Simulation summary

Within HSE06 on r²SCAN geometries, an O atom (bonded to 2 In and 1 Ga at 1.89 to 2.18 Å) in non-crystalline In–Ga–Zn oxide with [In]:[Ga]:[Zn] = 3:1:1 (defect-free, quenched sample 5) (remark: such values missed their lab check; a learned potential made the glass) is found to have a quadrupole coupling C_Q of ¹⁷O of 3.81 MHz.
Within DFT-r2SCAN, an O atom (bonded to 3 In; 3.60 Å from the defect) at an O vacancy holding two H (charge 0; as two H on metals; the missing O was bonded to 3 In; nearest metals In at 1.9 Å, In at 2.1 Å, In at 2.3 Å, In at 3.1 Å and Ga at 3.4 Å) in non-crystalline In–Ga–Zn oxide with [In]:[Ga]:[Zn] = 2:1:1 (remark: not checked against measurements; a learned potential made the glass; with the core hole its sign may differ) is found to have an initial-state O 1s binding-energy shift (relative to its element's mean in the defect-free film) of -0.55 eV and an initial-state O 1s binding-energy shift (relative to the same atom without the defect) of 0.07 eV.
Within RPBE on r²SCAN geometries, vacancy-mediated Sb diffusion in ruthenium metal [P6$_3$/mmc, hexagonal] (on Ru's site, paired with a vacancy of Ru) (remark: not checked against measurements) is found to have a migration barrier (within the (001) plane) of 2.32 eV, a upper bound on the migration barrier (in all three dimensions) of 2.34 eV, a top of the highest hop in which the guest moves (above the lowest guest-vacancy pair) of 0.78 eV and a solute-vacancy binding energy (positive if they attract) of 0.65 eV.
An N atom (in C6H18N3Sn; bonded to 2 C and Sn, and to Al of the surface; one of 2 alike) of reacted Sn(NMe2)4 (split into C6H18N3Sn (on Al) and C2H6N (on Al)) on bare Al(111) (coverage 0.91 per nm²) was studied in RPBE ΔSCF on r²SCAN+rVV10 geometries (remark: not checked against measurements; other products may be lower), where its core-level N 1s binding-energy shift (relative to N bonded to 2 C and Sn in gaseous Sn(NMe2)4, after adding the adsorbate-free surface's work function) equals -1.26 eV.
The band of the rock of CH3 bonded to C (mixed with the rock of CH2 bonded to C and N; the lower in wavenumber of 2 such; 2 modes per cell) at the reacting site after the step N-H* + Hf(NEtMe)4 → N-Hf(NEtMe)3* + HNEtMe on β-Si3N4(0001) with 6.0 NH2 and 6.0 NH per nm² (1.5 nm² cell) was studied in DFT-PBEsol (remark: such values missed their lab check in r2SCAN+rVV10; the product may have lower forms), where its harmonic wavenumber (intensity-weighted mean) equals 759 cm-1.
Within DFT-HSE06, vacancy-mediated Zn diffusion on the Y sublattice in cubic yttrium(III) oxide [Ia-3, cubic] (path: the lowest for long-range travel, charge -4) (remark: the pair may not be bound; a rival form or path lies close; not checked against measurements) is found to have a lowest principal value of the saddle's elastic dipole less the ground state's orientation average (positive if it expands the crystal) of -13.4 eV, a middle principal value of the saddle's elastic dipole less the ground state's orientation average (positive if it expands the crystal) of -8.5 eV and a highest principal value of the saddle's elastic dipole less the ground state's orientation average (positive if it expands the crystal) of 3.1 eV.
Within LAK on r²SCAN geometries, a Zn atom (bonded to 4 O; 3.49 Å from the defect) at an O vacancy with one H 3.5 Å away (charge -1; as H on metal; the missing O was bonded to 1 In and 3 Zn; the metals nearest to the vacant site are Zn at 1.5 Å, Zn at 2.0 Å, Zn at 2.1 Å, In at 2.1 Å and In at 3.5 Å) in a-InZnO (In:Zn = 1:3) (remark: such values missed their lab check; a learned potential made the glass; it may ionize in a larger cell; metals trap two of the electrons, and in HSE06 such forms are almost never as stable as charge +1) is found to have a quadrupole coupling C_Q of ⁶⁷Zn of 20.7 MHz.
Within optB88-vdW on rev-vdW-DF2 geometries, an ordered monolayer of the carboxylic acid C13H26O2 (R-COOH → RCOO* + H*, R = dodecyl, H* on a surface anion) on clean β-Ga$_2$O$_3$ (010) surface (1.46 molecules per nm², 1 per cell) (remark: not checked against measurements; the uncoated surface has a lower, rebuilt form) is found to have a reaction energy per molecule (from the uncoated surface and the gas, negative if favourable) of -4.59 eV.
S(O)$_2$(OH)(OOH) + SiH$_2$(OH)(SiH$_3$) → H$_2$SO$_4$ + SiH$_2$(OH)(OSiH$_3$) (in water) (undissociated molecules at 1 mol/L in pure water, no explicit solvent) was studied in PBE0-D3(BJ)/SMD//B3LYP-D4 (remark: checked against only a few measurements), where its Gibbs energy of reaction at 25 °C equals -532.5 kJ/mol.
Within HSE06 ΔSCF on r²SCAN+rVV10 geometries, a C atom (in C5H5Ru; bonded to H, 2 C and Ru; one of 5 alike) of the adsorbed product of the step O-H* + RuCp2 → O-Ru(C5H5)* + CpH on surface-hydroxylated (0001) α-Al$_2$O$_3$ (areal density of bridging OH = 15.3 nm⁻²) (coverage 0.73 per nm²) (remark: not checked against measurements; the product may have lower forms) is found to have a core-level C 1s binding-energy shift (relative to C bonded to H, 2 C and Ru in gaseous RuCp2) of -0.94 eV.
Sn on Hf's site next to Ta on Hf's site in monoclinic HfO2 [P21/c] (net spin 1 μB at charge 0 and 0 μB at charge -1) was studied in DFT-HSE06 (remark: one charge is never the lowest (negative U); such energies were too low in their lab check), where its vertical emission energy if radiative (electron capture at charge 0) equals 0.63 eV and its vertical photoionization energy (electron release from charge -1) equals 2.80 eV.
Within HSE06 + transition-state theory with r²SCAN prefactors, H_i defect in amorphous In-Si oxide, cation ratio In:Si = 5:1 (remark: a learned potential made the glass; the activation energy is too high, to judge by measurements on In-Ga-Zn oxides) is found to have a standard deviation over samples of the activation energy of the defect's diffusivity (charge +1, 100 to 400 °C) of 0.18 eV.
Within r²SCAN+rVV10 on r²SCAN geometries, one impact of a neutral 50 eV Ne atom on clean (100) surface of silicon with buckled dimers in a p(2×2) arrangement (incident along the normal, on a line that passes 1.79 Å from Si at the top and 0.84 Å from Si 1.4 Å below the top, slab at 0 K, at the moment of the greatest force on the projectile) (remark: not checked against measurements; one trajectory, not a mean) is found to have a potential energy (relative to the slab at rest and the projectile far away) of 14.51 eV.
gaseous InCl2(hfac) (name: dichloro(hexafluoroacetylacetonato)indium) was studied in ωB97M-V//ωB97X-D3(BJ) (remark: not checked against measurements), where its vertical ionization energy equals 10.53 eV, its adiabatic ionization energy equals 9.81 eV, its vertical electron affinity equals 1.94 eV, its adiabatic electron affinity equals 2.60 eV and its anion vertical detachment energy equals 3.17 eV.
Within DFT-PBEsol, Be interface diffusion at the Rh(111) ∥ α-Al$_2$O$_3$(0001) CSL interface (Al-terminated) (matched at 3:1 surface cells, rotated by 30°, Al2O3 strained by -2.2% and -2.2%) (remark: the same calculation in r2SCAN missed its lab check; an idealized interface; the cell's two interfaces act on each other across the thin layer) is found to have a segregation energy from its most stable site in bulk Rh (negative if bound) of -1.67 eV.
Within HISS, O interstitial near the interface of SiO$_2$ and Si$_{0.75}$Ge$_{0.25}$(110) strained to Si (3.3 Å into the amorphous SiO2 from interface 1, bonded to 2 Si at charge 0, bonded to 2 Si at charge -2) (remark: one site in one model; its rebonding leaves an atom further out short of a bond; the same calculation in HSE06 missed its lab check) is found to have a transition level above valence band of Si0.75Ge0.25 (0/-1) of 0.56 eV.
Within RPBE on rescaled r²SCAN geometries, an isolated 1.45 nm thick (010) slab of titanium monosilicide [Pnma, orthorhombic] (8 atomic layers) is found to have a density of states at the Fermi level of 0.473 states/(eV atom).
Within HSE06 on r²SCAN geometries, magnesium-doped AlP (F-43m) with a dopant concentration of 7.6×10²⁰ atoms/cm³ (3.12% of the aluminum replaced) (periodic array of neutral dopants, at the undoped r2SCAN lattice, no spin-orbit coupling) (remark: not checked against measurements) is found to have a Fermi level below the valence band edge (undoped host with as many holes in rigid bands) of 0.134 eV and a density of states at the Fermi level (undoped host with as many holes in rigid bands) of 8.2e+21 per eV per cm³.
antipolar orthorhombic (Pbca) ZrO2 with Ta on 6.25% of the cation sites and N on 3.12% of the anion sites (stress-free, one quasi-random Zr30Ta2O62N2 cell) was studied in HSE06 on r²SCAN+rVV10 geometries (remark: not checked against measurements), where its energy relative to the polar Pca21 phase equals -5.4 meV per formula unit.
The F$_{O}$–Si$_{Hf}$ center in hafnon (hafnium orthosilicate) (charge +2, spin 1/2, about C1 symmetry, nucleus: O with 1 Si at 1.67 Å and 1 Hf at 2.15 Å, with the most spin) was studied in DFT-HSE06, where its principal ¹⁷O hyperfine value (smallest in size) equals 66.9 MHz, its principal ¹⁷O hyperfine value (middle in size) equals 67.9 MHz, its principal ¹⁷O hyperfine value (largest in size) equals -279 MHz and its core-polarization part of the isotropic ¹⁷O hyperfine coupling equals 97.1 MHz.
Al on Ge's site next to interstitial O in diamond-cubic Ge [Fd-3m] (at the measured lattice, charge -1, Cs symmetry) was studied in DFT-r2SCAN, where its bond length Al-O (at the defect, 64-site cell, one k-point) equals 1.696 Å and its net spin moment equals 0 μB.
the reactant complex of the gas-phase reaction Si(CH3)3(NHSi(CH3)3) + Si(NH2)(OSiH3)3 → Si(CH3)3(NH2) + Si(CH3)3(NHSi(OSiH3)3) (singlet; second reactant: a molecular model of an amino group on oxide; surface modeled: silicon oxynitride) was studied in PBE0-D3(BJ)//ωB97X-D3(BJ) (remark: not checked against measurements), where its enthalpy at 298 K relative to the separated reactants equals -35.9 kJ/mol.
Within rev-vdW-DF2, the transfer of one hydrogen atom from CH$_3$CH$_2$OH* to the surface, leaving CH$_3$CHOH*, on Ir(111) initially covered with 1.9 EtCp groups/nm² (1.61 nm² cell) (remark: this method missed its lab check on clean surfaces' barriers) is found to have an activation barrier from the adsorbed reactant of 0.68 eV and a reverse activation barrier from the separately adsorbed products of 0.71 eV.
The recoil ejection of GaCl from the surface of initially bare GaAs(110), then modified (added Cl: 1.5 per nm²) (kick along the outward normal to the group GaCl as a whole, which has 3 Ga-As bonds to the surface and whose Ga lies 1.79 Å below the highest atom, 1.35 nm² cell at 0 K, one trajectory after a recoil of 5.022 eV) was studied in r²SCAN molecular dynamics, where its largest displacement in the slab (as the GaCl comes clear) equals 0.65 Å.
A Zn atom (bonded to 4 O; 2.31 Å from the defect) at interstitial H (charge -1; as a hydroxyl; nearest metals Zn at 2.3 Å, Zn at 2.6 Å, In at 2.7 Å, In at 2.9 Å and In at 2.9 Å) in non-crystalline In–Ga–Zn oxide with [In]:[Ga]:[Zn] = 5:1:6 was studied in DFT-r2SCAN (remark: such values missed their lab check; a learned potential made the glass; it may ionize in a larger cell; metals trap two of the electrons, and in HSE06 such forms are almost never as stable as charge +1; includes a lasting rearrangement of the glass), where its quadrupole coupling C_Q of ⁶⁷Zn equals -17.7 MHz and its field-gradient asymmetry η equals 0.15.
Within DFT-PBEsol, the band of the Si-O stretch of OH bonded to Si (mixed with the bend of OH bonded to Si; motion of the slab's own bonds; the higher in wavenumber of 2 such; one mode per cell) at the reacting site before the step O-SiMe3* + ZrCp(NMe2)3 → O-Zr(C5H5)(NMe2)2* + SiMe3(NMe2) (earlier: SiMe3(NMe2) binds at O-H and loses NMe2 as HNMe2) on hydroxylated (101) face of α-cristobalite SiO$_2$ with 4.9 OH nm⁻² present as single silanols (1.6 nm² cell) (remark: not checked against measurements) is found to have an infrared intensity (per cell, field normal to the surface) of 0.0 km/mol.
Within HSE06 on r²SCAN geometries, an In atom (bonded to 5 O; 3.78 Å from the defect) at an O vacancy with one H 2.4 Å away (charge -1; as H on metal; the missing O was bonded to 2 Ga and 1 Zn; the metals nearest to the vacant site are Zn at 1.4 Å, Ga at 1.4 Å, Ga at 2.0 Å, Zn at 3.4 Å and Zn at 3.7 Å) in amorphous InGaZnO$_4$ cooled from the melt at 3 K/ps (remark: such values missed their lab check, which had only other elements; a learned potential made the glass; it may ionize in a larger cell; metals trap two of the electrons, and in HSE06 such forms are almost never as stable as charge +1) is found to have a quadrupole coupling C_Q of ¹¹⁵In of -145 MHz.
a single H adatom on monolayer MoSe$_2$ was studied in DFT-PBEsol (remark: the same calculation in r2SCAN+rVV10 missed its lab check on barriers), where its hopping diffusion barrier in the easiest direction equals 1.030 eV.
gaseous TiH(vinyl)3 (name: hydridotrivinyltitanium) was studied in ωB97M-V//ωB97X-D3(BJ) (remark: not checked against measurements), where its vertical ionization energy equals 9.22 eV, its adiabatic ionization energy (the cation is rearranged) equals 5.57 eV, its adiabatic electron affinity (the anion is rearranged) equals 1.21 eV and its anion vertical detachment energy (the anion is rearranged) equals 1.80 eV.
Within DFT-r2SCAN, S at the Ru(0001)/Ta-terminated WC-type TaN(0001) coincidence interface (substituting on the most open Ru site, one solute atom per 1.01 nm², matched at 16:13 surface cells, rotated by 13.9°, TaN strained by 2.2% and 2.2%) (remark: not checked against measurements; an idealized interface, with no sites tried inside the TaN) is found to have a segregation energy from a substitutional site in bulk Ru (negative if bound) of -1.00 eV.
Within rev-vdW-DF2, one Zr-for-Si substitution 1.9 Å deep in TaSi$_2$(10-12) with Si termination (Zr relaxes off the site) (remark: this method missed its lab check on pure metals; a host atom moved far off its site) is found to have a substitution energy (Zr taken from solid Zr, Si returned to solid Si) of 1.85 eV and a segregation energy (from the like site 4.2 Å deep, negative if this site is favored) of 0.13 eV.
Within r²SCAN+rVV10, Be/Hf co-substituted wurtzite GaN with cation-site fractions of 4.17% Be and 4.17% Hf (stress-free, one quasi-random Ga44Be2Hf2N48 cell, single domain) (remark: not checked against measurements) is found to have an elastic constant C11 of 351 GPa, an elastic constant C12 of 136 GPa, an elastic constant C13 of 104 GPa, an elastic constant C33 of 380 GPa and an elastic constant C44 of 93 GPa.